Task: estimate the r2SCAN meta-GGA result for a (11-20) slab of Au6 Ge1 Sr1 [R-3m] (17.1-Å-thick slab).
Answer: mean distance to the nearest neighbour 2.636 Å, distance between the film's outermost nuclei 16.13 Å and shortest distance between two atoms 2.449 Å

Task: estimate the GGA-PBEsol result for the (100) surface of Ti3Co [Imm2] (4.3 Å film).
Answer: mean distance to the nearest neighbour 2.386 Å, distance between the film's outermost nuclei 3.098 Å and shortest distance between two atoms 2.310 Å

Task: estimate the HSE06 hybrid DFT result for a (111) slab of At6 Cs2 Po1 [Fm-3m] (6.9-Å-thick slab).
Answer: mean distance to the nearest neighbour 3.311 Å, distance between the film's outermost nuclei 3.596 Å and shortest distance between two atoms 3.099 Å

Task: estimate the GGA-PBEsol result for the (110) surface of CoPtNi2Al2 [P4mm] (4.0 Å film).
Answer: mean distance to the nearest neighbour 2.413 Å, distance between the film's outermost nuclei 2.427 Å and shortest distance between two atoms 2.378 Å

Q: What does r2SCAN meta-GGA give for a (110) slab of Nb3 Ti1 [Fm-3m] (18.4-Å-thick slab)?
A: The mean distance to the nearest neighbour is 2.778 Å, the distance between the film's outermost nuclei is 16.16 Å and the shortest distance between two atoms is 2.689 Å.

Q: What does r2SCAN meta-GGA give for the (100) surface of YIr2GaSi [P4/nmm] (10.2 Å film)?
A: The mean distance to the nearest neighbour is 2.519 Å, the distance between the film's outermost nuclei is 8.448 Å and the shortest distance between two atoms is 2.323 Å.

Task: estimate the GGA-PBEsol result for the (100) surface of CeTiGe [I4/mmm] (6.0 Å film).
Answer: mean distance to the nearest neighbour 2.760 Å, distance between the film's outermost nuclei 4.080 Å and shortest distance between two atoms 2.632 Å

Q: What does r2SCAN meta-GGA give for a (11-20) slab of As1 La2 Pd2 Si1 [P-6m2] (10.7-Å-thick slab)?
A: The mean distance to the nearest neighbour is 2.663 Å, the distance between the film's outermost nuclei is 9.048 Å and the shortest distance between two atoms is 2.411 Å.

Task: estimate the GGA-PBEsol result for a (010) slab of La2 Rh1 Sn4 [Amm2] (11.5-Å-thick slab).
Answer: mean distance to the nearest neighbour 2.839 Å and shortest distance between two atoms 2.552 Å

Task: estimate the r2SCAN meta-GGA result for the (110) surface of HfTiNbSi6 [Imm2] (6.9 Å film).
Answer: mean distance to the nearest neighbour 2.576 Å, distance between the film's outermost nuclei 4.673 Å and shortest distance between two atoms 2.473 Å

Q: What does r2SCAN meta-GGA give for the (11-20) surface of LaHg2 [P6/mmm] (5.0 Å film)?
A: The mean distance to the nearest neighbour is 3.163 Å, the distance between the film's outermost nuclei is 2.976 Å and the shortest distance between two atoms is 3.101 Å.

Task: estimate the HSE06 hybrid DFT result for a (110) slab of Ba1 S4 Sr3 [P4/mmm] (15.2-Å-thick slab).
Answer: mean distance to the nearest neighbour 3.002 Å, distance between the film's outermost nuclei 12.61 Å and shortest distance between two atoms 2.944 Å